Simulation summary

## interface between a-Si<sub>0.6</sub>Hf<sub>0.4</sub>O<sub>2</sub> and Ge
dielectric-dependent PBE0 results
remark: a learned potential made the glass; this method failed its lab check
calculated band gap of the dielectric: 7.980 eV

## amorphous La0.8Si0.2O0.97N0.42 on monolayer MoS2
dielectric-dependent PBE0 results
remark: a learned potential made the glass; this method failed its lab check
calculated band gap of the dielectric: 3.723 eV

## interface between a-Sc<sub>0.5</sub>Ta<sub>0.5</sub>O<sub>1.71</sub>N<sub>0.19</sub> and 4H-SiC
dielectric-dependent PBE0 results
remark: a learned potential made the glass
calculated band gap of the dielectric: 5.025 eV

## interface between a-Be<sub>0.8</sub>Al<sub>0.2</sub>O<sub>1.1</sub> and 4H-SiC
dielectric-dependent PBE0 results
remark: a learned potential made the glass
calculated band gap of the dielectric: 8.000 eV

## amorphous P0.6Si0.4O1.67N0.42 on Si
dielectric-dependent PBE0 results
remark: a learned potential made the glass; this method failed its lab check
calculated band gap of the dielectric: 8.110 eV

## amorphous Al0.8Sc0.2O1.09N0.27 on GaN
dielectric-dependent PBE0 results
remark: a learned potential made the glass
calculated band gap of the dielectric: 5.662 eV

## interface between a-Hf<sub>0.8</sub>Ti<sub>0.2</sub>O<sub>1.22</sub>N<sub>0.52</sub> and 4H-SiC
dielectric-dependent PBE0 results
remark: a learned potential made the glass
calculated band gap of the dielectric: 3.993 eV

## interface between a-Hf<sub>0.7</sub>Si<sub>0.3</sub>O<sub>2</sub> and 4H-SiC
dielectric-dependent PBE0 results
remark: a learned potential made the glass
calculated band gap of the dielectric: 6.901 eV

## interface between a-Ga<sub>0.8</sub>La<sub>0.2</sub>O<sub>1.5</sub> and GaN
dielectric-dependent PBE0 results
remark: a learned potential made the glass
calculated band gap of the dielectric: 5.054 eV

## interface between a-Si<sub>0.6</sub>Nb<sub>0.4</sub>O<sub>2.2</sub> and 4H-SiC
dielectric-dependent PBE0 results
remark: a learned potential made the glass
calculated band gap of the dielectric: 6.666 eV

## interface between a-Ta<sub>2</sub>Zr<sub>2</sub>O<sub>9</sub> and GaN
dielectric-dependent PBE0 results
remark: a learned potential made the glass
calculated band gap of the dielectric: 5.555 eV

## interface between a-Zr<sub>0.9</sub>Al<sub>0.1</sub>O<sub>1.67</sub>N<sub>0.19</sub> and GaN
dielectric-dependent PBE0 results
remark: a learned potential made the glass
calculated band gap of the dielectric: 4.819 eV

## interface between a-Tm<sub>0.7</sub>B<sub>0.3</sub>O<sub>1.5</sub> and 4H-SiC
dielectric-dependent PBE0 results
remark: a learned potential made the glass; 4f levels left out
calculated band gap of the dielectric: 6.510 eV

## interface between a-Hf<sub>0.5</sub>Nb<sub>0.5</sub>O<sub>1.64</sub>N<sub>0.41</sub> and GaN
dielectric-dependent PBE0 results
remark: a learned potential made the glass
calculated band gap of the dielectric: 3.782 eV

## interface between a-Mg<sub>0.7</sub>Hf<sub>0.3</sub>O<sub>1.3</sub> and Si
dielectric-dependent PBE0 results
remark: a learned potential made the glass; this method failed its lab check
calculated band gap of the dielectric: 5.998 eV

## interface between a-BO<sub>0.91</sub>N<sub>0.39</sub> and GaN
dielectric-dependent PBE0 results
remark: a learned potential made the glass
calculated band gap of the dielectric: 8.108 eV